DFT results

HSE06 gives N on O's site next to Nb on Zr's site in monoclinic ZrO2 [P21/c] (charge +1, spin 1/2, on the O site with 3 Zr at a mean 2.09 Å, about C1 symmetry, nucleus: Nb with 6 O at 1.91 to 2.23 Å and 1 N at 2.02 Å, part of the defect, 2.02 Å from the atom with the most spin) (remark: not checked against measurements; this charge is never the stable one; the sign means little, as η is near 1) a ⁹³Nb quadrupolar coupling constant (CQ) of 55.2 MHz and an EFG asymmetry parameter η of 0.95.

DD-PBE0 on HSE06 geometries predicts that a Nb-for-Hf substitution next to a C-for-O substitution in monoclinic HfO2 (charge -2, spin 1/2, on the O site with 4 Hf at a mean 2.20 Å, about C1 symmetry, nucleus: Nb with 1 C at 1.99 Å and 6 O at 2.10 to 2.36 Å, part of the defect and with the most spin) (remark: not checked against measurements) has a ⁹³Nb quadrupolar coupling constant (CQ) of 99.2 MHz.